DFT results

compound, symmetry, system, functional, remark, result
Li2O, Fm-3m, Zn on Li's site, DD-RSH-CAM, -, transition level above valence band (+1/0) 7.53 eV; transition level below conduction band (+1/0) 1.59 eV; transition level above valence band (0/-1) 7.79 eV; transition level below conduction band (0/-1) 1.33 eV; transition level above valence band (-1/-2) 8.64 eV; transition level below conduction band (-1/-2) 0.48 eV
ZrP2S6, "P42/m, #84", "point defect O_S, 8k site at (0.21, 0.31, 0.18)", r²SCAN with HSE06 band edges, -, transition level above valence band (+1/0) 0.13 eV; transition level below conduction band (+1/0) 2.37 eV
beta-BaAlF5, -, "point defect V_F, Wyckoff 4e, x = 0.43, y = 0.62, z = 0.45", r²SCAN with HSE06 band edges, -, transition level above valence band (+1/0) 7.41 eV; transition level below conduction band (+1/0) 2.26 eV; transition level above valence band (0/-1) 8.24 eV; transition level below conduction band (0/-1) 1.43 eV
wurtzite AlSb, "P63mc, #186", point defect Ti_Al, HSE06, -, transition level above valence band (+1/0) 0.01 eV; transition level below conduction band (+1/0) 1.63 eV; transition level above valence band (0/-1) 0.86 eV; transition level below conduction band (0/-1) 0.78 eV
BaAg2SnSe4 (barium silver tin selenide), "I222, #23", point defect Ba_Sn, HSE06, further charges may be stable, transition level above valence band (0/-1) 0.03 eV; transition level below conduction band (0/-1) 0.83 eV; transition level above valence band (-1/-2) 0.13 eV; transition level below conduction band (-1/-2) 0.74 eV
chalcopyrite CuBSe2, "I-42d, #122", point defect H_i, r²SCAN with HSE06 band edges, -, transition level above valence band (+1/-1) 0.52 eV; transition level below conduction band (+1/-1) 1.87 eV
PdB2O4, "I-42d, #122", "point defect S_O, Wyckoff 16e, x = 0.07, y = 0.66, z = 0.25", r²SCAN with HSE06 band edges, -, transition level above valence band (+1/0) 1.04 eV; transition level below conduction band (+1/0) 1.88 eV
Cu10Te4S13, Cm, "Nb on Te's site, site 2a at 0.7 0 0.47", HSE06, further charges may be stable, transition level above valence band (+1/0) 1.18 eV; transition level below conduction band (+1/0) 0.07 eV